According to r2SCAN + spin-orbit coupling, α-Na2PtO3 (space group C2/c) has a undoped carriers of each sign (900 K) of 8.3e+15 per cm³.
At the DFT-r2SCAN level, CuBe2GaS4 (space group I-42m) shows a rms displacement along one axis at 298 K (Cu) of 0.101 Å, a rms displacement along one axis at 298 K (Be) of 0.092 Å, a rms displacement along one axis at 298 K (Ga) of 0.080 Å and a rms displacement along one axis at 298 K (S) of 0.077 Å.